Relaxed structures from a DFT study of P on In's site near the interface of Al2O3 on In-terminated InP(001)

They can include metastable forms and reference structures, such as a clean host or a free molecule. Learned potentials proposed many of the starting structures, and made any amorphous part.

A periodic cell (Al116H4In111O196P97, charge +1, net moment 1 μB), relaxed in HSE06:
524
Lattice="11.8136 11.8136 0 -11.8136 11.8136 0 0.3338 0.4991 31.6408" pbc="T T T"
In -5.384 5.708 0.014
In -5.383 17.523 0.011
O -3.941 10.818 0.1
O 7.871 10.815 0.104
In -11.298 11.945 0.073
In 0.512 11.945 0.071
In -2.834 3.061 0.154
In 2.747 3.319 0.23
In -0.321 6.309 0.172
In -2.833 14.875 0.157
In 2.742 15.135 0.234
In -0.322 18.117 0.172
In -5.739 11.835 0.435
In 6.074 11.835 0.436
In -2.896 9.22 0.895
In 8.919 9.218 0.9
In -8.876 9.088 0.982
In 2.935 9.092 0.979
P 4.523 4.74 1.571
P 4.519 16.553 1.573
P -1.521 4.646 1.702
P -4.392 13.577 1.712
P 7.421 13.578 1.709
P -1.52 16.458 1.71
P 1.55 1.707 1.824
P 1.366 7.418 1.848
P -4.491 7.474 1.779
P 7.321 7.474 1.782
P 1.546 13.521 1.824
P 1.367 19.228 1.85
P -1.177 10.762 1.863
P 10.638 10.761 1.865
P -7.259 10.622 2.048
P 4.549 10.627 2.047
In 0.014 3.193 3.185
In 3.067 6.074 3.221
In -2.839 12.109 3.213
In 8.972 12.11 3.209
In 0.016 15.002 3.197
In -5.906 15.075 3.153
In 5.906 15.074 3.152
In 3.067 17.884 3.227
In -2.958 6.086 3.26
In 0.048 9.107 3.319
In -2.959 17.9 3.265
In 0.049 20.918 3.32
In -5.829 8.978 3.373
In 5.98 8.983 3.371
In -8.832 12.136 3.385
In 2.978 12.14 3.387
P -4.423 4.632 4.747
P 1.55 4.619 4.69
P -1.445 7.576 4.725
P -4.303 10.557 4.699
P 7.501 10.567 4.696
P 1.555 16.429 4.703
P -1.446 19.392 4.729
P -1.437 1.768 4.752
P -7.378 7.572 4.796
P 4.426 7.581 4.793
P -10.255 10.554 4.799
P 1.554 10.557 4.8
P -7.269 13.583 4.752
P -1.436 13.575 4.763
P 4.541 13.587 4.755
P -4.425 16.446 4.751
In 0.037 0.246 6.194
In -2.921 3.196 6.229
In 3.012 3.187 6.216
In -5.855 6.115 6.241
In 0.081 6.119 6.168
In 5.949 6.122 6.232
In -2.877 9.078 6.215
In 8.93 9.087 6.207
In -5.805 12.032 6.175
In 6.002 12.038 6.18
In 0.036 12.05 6.212
In -2.92 15.011 6.234
In 3.021 15.001 6.235
In 0.079 17.931 6.174
In -8.801 9.09 6.271
In 3.007 9.097 6.276
P 1.538 1.701 7.685
P -1.408 4.667 7.679
P 4.475 4.654 7.714
P -4.364 7.607 7.7
P 1.518 7.596 7.706
P 7.433 7.625 7.686
P -1.411 10.544 7.711
P -7.287 10.572 7.69
P 4.512 10.587 7.697
P 10.396 10.569 7.688
P -4.363 13.5 7.706
P 1.53 13.52 7.694
P 7.447 13.51 7.711
P -1.417 16.488 7.687
P 4.5 16.46 7.736
P 1.526 19.405 7.702
In 0.059 3.181 9.147
In -8.79 12.038 9.147
In -2.87 6.138 9.164
In 3.007 6.136 9.17
In -5.838 9.084 9.173
In 0.048 9.057 9.196
In 5.965 9.095 9.169
In -2.883 12.027 9.176
In 3.009 12.048 9.162
In 8.925 12.034 9.171
In -5.839 14.995 9.16
In 0.05 15 9.16
In 5.996 14.992 9.204
In 3.013 17.942 9.175
In -2.89 17.972 9.154
In 0.045 20.893 9.154
P -1.385 1.688 10.648
P 1.521 4.663 10.646
P 4.495 7.597 10.649
P 1.512 10.575 10.645
P -7.313 13.512 10.626
P -4.371 16.498 10.634
P 1.509 16.494 10.645
P 1.532 22.372 10.617
P -4.3 4.661 10.69
P -1.398 7.55 10.715
P -7.298 7.58 10.651
P -4.352 10.541 10.659
P 7.444 10.564 10.653
P -1.41 13.513 10.65
P 4.476 13.532 10.651
P -1.421 19.431 10.659
In -2.817 3.156 12.146
In 3.015 3.181 12.067
In 5.986 6.15 12.147
In -2.891 9.055 12.134
In 2.981 9.067 12.067
In 8.906 9.081 12.125
In 11.891 12.017 12.132
In -5.815 12.061 12.097
In 5.974 12.065 12.097
In -2.878 15.029 12.087
In 2.983 15.018 12.096
In 0.047 17.956 12.148
In 2.984 20.863 12.058
In -5.808 6.128 12.151
In 0.105 6.088 12.209
In 0.047 12.041 12.156
P -7.34 10.535 13.47
P 4.467 10.543 13.495
P 1.504 1.782 13.563
P 4.471 4.642 13.578
P 1.508 7.657 13.643
P -1.471 10.557 13.62
P 10.362 10.567 13.609
P -4.356 13.582 13.559
P 1.501 13.587 13.599
P 7.436 13.592 13.568
P -1.414 16.46 13.627
P 4.476 16.47 13.584
P 1.516 19.457 13.621
P -4.291 7.55 13.666
P 7.495 7.588 13.654
P -1.294 4.531 13.865
In -8.776 12.07 14.885
In 3.026 12.055 14.922
In 2.936 6.066 15.012
In -5.821 9.158 14.96
In 5.993 9.171 14.981
In 8.952 12.171 15.014
In 2.988 17.93 15.043
In -0.051 9.066 15.129
In -2.909 12.116 15.058
In -5.864 14.996 15.062
In 5.914 14.992 15.076
In -0.057 20.841 15.107
P -0.005 3.26 15.229
In -2.869 6.056 15.25
In 0.026 15.012 15.168
In -2.853 17.887 15.167
P 1.383 22.585 16.345
P 4.571 7.534 16.419
P 1.41 10.742 16.399
P -7.187 13.302 16.438
P 4.575 19.423 16.429
P -1.334 1.919 16.524
P 1.3 4.619 16.514
P -4.571 10.795 16.452
P 7.324 10.818 16.454
P 4.638 13.279 16.459
P -1.42 13.469 16.641
P -4.385 16.394 16.628
P 1.56 16.51 16.594
P 7.361 16.414 16.664
P -1.319 19.266 16.732
P -1.355 7.493 16.751
In 2.941 9.068 17.44
In 2.932 20.955 17.435
In 8.808 9.115 17.522
In -3.049 9.153 17.541
In -8.826 14.734 17.618
In 3.035 14.743 17.662
In 6.307 6.428 17.956
In -5.562 6.475 17.983
In 0.328 0.479 18.127
In 0.294 12.269 18.179
In -2.993 14.793 18.157
In 8.787 14.884 18.183
O 1.451 7.919 18.363
O 1.473 19.778 18.358
In 0.286 6.221 18.503
In -5.791 12.169 18.469
In 6.048 12.169 18.468
In 0.483 17.979 18.465
O -4.555 8.131 18.602
O 7.261 8.124 18.559
O 1.479 2.055 18.775
O 1.485 13.851 18.779
O -4.064 13.215 19.138
O 7.792 13.245 19.127
O -7.457 15.14 19.122
O 4.41 15.124 19.16
H -2.178 4.105 19.274
O -9.144 10.144 19.298
O 2.691 10.1 19.293
O 8.611 10.223 19.338
H -2.231 15.86 19.279
O -3.214 10.241 19.359
O 3.346 5.992 19.654
Al 1.297 8.995 19.74
O -7.53 12.498 19.74
O 4.301 12.485 19.744
O 3.337 17.79 19.678
O -6.196 10.272 19.815
O 5.633 10.265 19.793
Al 1.308 20.813 19.756
O 0.649 4.614 19.885
Al -4.701 9.305 19.935
Al 7.123 9.288 19.903
O 0.659 16.409 19.909
O -5.78 17.622 19.947
Al 4.549 4.816 19.985
O -0.406 9.341 20.005
O 11.446 11.84 20
Al 4.554 16.622 20.014
O 6.025 17.634 19.966
O -0.38 21.191 20.034
O -0.315 11.789 20.088
Al 1.076 2.937 20.235
Al 1.087 14.731 20.243
Al -1.741 10.656 20.332
Al 10.074 10.656 20.314
Al -7.862 10.849 20.322
Al 3.962 10.834 20.312
O -0.185 6.922 20.613
O -0.119 18.761 20.613
Al -7.484 14.045 20.735
Al 4.347 14.031 20.746
O -0.445 2.48 21.001
Al -3.892 13.228 20.954
Al 7.936 13.235 20.956
O -0.441 14.277 21.001
Al 3.037 6.788 21.134
O 2.206 8.3 21.096
O -5.607 13.99 21.103
O 6.221 13.983 21.106
O 2.245 20.132 21.1
O 2.545 2.93 21.221
O 2.561 14.735 21.229
Al 3.038 18.601 21.155
O -2.328 12.256 21.332
O 9.494 12.257 21.332
Al 0.382 5.489 21.394
O -4.705 8.226 21.385
O 7.118 8.215 21.36
Al 0.386 17.308 21.394
Al -5.66 6.704 21.543
Al 6.153 6.698 21.522
Al -0.895 8.336 21.503
Al -0.875 20.152 21.503
O -2.294 9.53 21.594
O -7.114 15.815 21.566
O 4.715 15.808 21.593
O -2.288 21.344 21.584
O -3.322 14.865 21.687
O 8.497 14.872 21.686
Al -0.484 12.612 21.805
Al 11.324 12.622 21.791
O -8.672 10.641 21.977
O 3.14 10.63 21.967
Al -1.599 3.256 22.141
O 2.049 5.633 22.114
O 4.492 6.891 22.122
O -4.555 11.955 22.132
O 7.272 11.951 22.127
Al -1.598 15.062 22.131
Al -5.161 15.475 22.112
Al 6.646 15.475 22.123
O 2.053 17.445 22.133
O 4.493 18.698 22.141
O -7.583 12.971 22.326
O 4.244 12.954 22.332
O -0.944 4.885 22.409
O -0.946 16.696 22.398
O -10.617 12.711 22.53
O 1.202 12.706 22.544
O -4.946 17.239 22.537
O 6.872 17.24 22.55
Al 3.008 4.068 22.585
O -1.996 7.382 22.639
Al 2.115 9.239 22.616
Al 3.012 15.876 22.597
O -1.987 19.194 22.626
Al 2.128 21.057 22.627
Al -3.39 8.558 22.681
Al 8.43 8.554 22.665
O 0.297 9.037 22.68
O 0.312 20.846 22.689
Al -5.91 12.874 22.806
Al 5.916 12.86 22.81
Al -2.908 11.513 23.008
Al 8.916 11.505 23.003
Al -9.005 12.124 22.988
Al 2.814 12.114 22.989
O -1.01 11.445 23.195
O 10.815 11.441 23.178
O -0.888 2.28 23.438
O -0.887 14.093 23.437
O -5.366 14.474 23.555
O 6.457 14.463 23.56
Al -1.627 6.022 23.663
Al -1.625 17.832 23.653
O 1.557 3.714 23.758
O 2.845 8.087 23.772
O 8.502 9.967 23.842
O 1.561 15.522 23.766
O 2.853 19.905 23.784
Al 0.983 2.025 23.949
O 4.097 4.737 23.857
O -3.319 9.973 23.85
O 4.097 16.547 23.873
Al 3.775 6.55 23.968
O -4.254 7.697 24.024
O 7.562 7.695 24.009
Al -0.084 10.209 23.974
Al 0.987 13.834 23.954
Al 3.773 18.361 23.983
Al -0.078 22.024 23.973
O 1.749 10.316 24.218
O -3.044 12.918 24.153
O 8.779 12.908 24.152
Al -4.646 17.82 24.238
O 1.753 22.136 24.225
Al -4.649 6.008 24.251
O -2.945 17.002 24.443
O -2.945 5.188 24.451
O -9.078 13.033 24.532
O 2.744 13.023 24.536
O -0.147 6.349 24.599
O -5.72 12.24 24.578
O 6.106 12.228 24.58
O -0.149 18.159 24.596
Al -4.547 13.546 24.789
Al 7.277 13.534 24.792
Al 1.129 5.093 24.868
O 5.269 6.834 24.855
Al 1.128 16.905 24.869
O 5.271 18.648 24.865
Al -1.588 13.454 25.107
Al 10.227 13.454 25.112
Al 2.362 8.957 25.238
Al 2.363 20.776 25.246
Al 8.135 8.95 25.28
Al -3.681 8.954 25.29
O 0.199 1.419 25.408
O 2.568 5.938 25.376
O -0.857 9.562 25.412
O 0.199 13.236 25.411
Al -6.838 16.366 25.383
Al 4.978 16.358 25.392
O -5.096 16.565 25.405
O 6.719 16.56 25.414
O 2.564 17.754 25.383
O -0.855 21.377 25.41
O -5.492 9.569 25.592
O 6.325 9.563 25.586
O -2.408 19.397 25.746
O -2.408 7.584 25.752
Al -3.361 4.128 25.906
Al -0.491 7.762 25.876
Al -3.363 15.944 25.901
Al -0.491 19.574 25.871
O -1.657 3.323 25.98
O -1.661 15.136 25.978
Al -6.44 8.162 26.056
Al 5.374 8.158 26.051
Al -5.776 11.247 26.057
Al 6.043 11.239 26.062
Al -8.172 13.207 26.056
Al 3.644 13.201 26.061
O -7.26 14.778 26.123
O 4.556 14.771 26.132
O -4.044 14.308 26.233
O 7.777 14.303 26.233
O 3.693 8.742 26.349
O 0.995 4.28 26.45
O 1.208 8.31 26.372
O 1.207 20.124 26.375
O 3.693 20.559 26.358
O -2.129 12.282 26.493
O 9.687 12.281 26.498
O 0.991 16.094 26.452
O -7.285 11.822 26.738
O 4.534 11.818 26.741
O -3.255 9.721 26.891
O 8.559 9.721 26.884
Al -1.581 10.521 26.884
Al 10.233 10.519 26.883
Al 0.708 0.976 26.995
O 4.459 5.321 27.006
Al 0.707 12.791 26.997
O 4.457 17.132 27.011
Al 2.579 5.083 27.139
Al 2.576 16.896 27.142
Al -0.443 3.593 27.245
O -0.754 6.538 27.204
Al -2.519 6.644 27.238
O -5.284 7.453 27.25
O 6.529 7.452 27.245
O 0.209 11.178 27.241
Al -0.448 15.407 27.244
O -0.756 18.354 27.202
Al -2.52 18.46 27.234
O 0.212 22.99 27.241
O -9.465 13.249 27.302
O 2.349 13.245 27.305
O -3.209 5.052 27.442
O -4.919 12.089 27.409
O 6.899 12.086 27.413
O -3.209 16.867 27.438
Al -3.43 13.108 27.592
Al 8.385 13.106 27.597
Al 2.567 8.085 27.739
Al 2.566 19.897 27.744
Al -7.041 15.458 27.885
Al 4.77 15.456 27.892
O -0.31 1.997 28.046
O -0.312 13.812 28.047
O 1.898 6.426 28.102
O 1.896 18.238 28.106
Al 7.641 8.863 28.247
Al 5.522 6.324 28.262
Al -4.172 8.861 28.252
Al 5.521 18.137 28.266
O 3.034 3.791 28.36
O -1.023 9.427 28.418
O 3.031 15.602 28.363
O -1.024 21.242 28.419
O 4.129 7.549 28.528
Al -6.458 12.178 28.534
Al 5.357 12.175 28.536
O 4.128 19.36 28.533
Al 0.247 6.135 28.56
O -5.733 9.678 28.639
O 6.078 9.679 28.632
O -6.964 13.892 28.623
O 4.849 13.89 28.629
O -5.691 16.44 28.637
O 6.12 16.44 28.64
Al 0.243 17.949 28.559
O -2.993 7.476 28.66
O -3.287 14.5 28.747
O 8.521 14.5 28.749
O -2.995 19.291 28.656
O -0.161 4.432 28.822
O 1.975 9.529 28.843
Al 0.384 10.372 28.772
O -0.166 16.246 28.822
O 1.976 21.342 28.847
Al 0.385 22.184 28.772
Al -8.782 13.737 28.931
Al 3.031 13.735 28.935
Al -3.965 16.072 28.911
Al 7.846 16.073 28.913
O -2.63 12.139 29.043
O 9.186 12.141 29.05
O -8.152 11.947 29.328
O 3.663 11.946 29.33
Al -1.176 13.041 29.422
Al 10.643 13.039 29.423
Al -6.662 8.549 29.565
Al 5.152 8.55 29.561
Al -1.818 8.402 29.672
O 8.465 9.549 29.749
Al -1.821 20.215 29.672
O -0.351 7.111 29.816
O -3.346 9.549 29.752
O -0.354 18.924 29.817
O -5.736 7.079 29.943
O 6.077 7.08 29.94
O -0.042 11.715 29.903
O -0.038 23.527 29.905
Al -8.809 10.504 29.959
Al 3.003 10.502 29.957
Al -3.8 11.208 29.982
Al 8.016 11.208 29.986
O -5.394 12.037 30.025
O 6.421 12.034 30.026
O 1.713 2.148 30.142
O 1.711 13.962 30.144
Al 0.55 3.494 30.178
Al 0.547 15.307 30.177
O -3.727 4.824 30.629
O -3.725 16.638 30.629
O -0.93 2.496 30.724
O -7.666 9.37 30.704
O 4.147 9.369 30.702
O -0.933 14.309 30.725
H -7.555 14.861 30.848
H 4.252 14.865 30.849
O 1.268 4.73 31.207
O 1.262 16.545 31.207
O -1.457 8.438 31.427
O -9.704 10.839 31.427
O 2.105 10.838 31.422
O -1.461 20.249 31.427
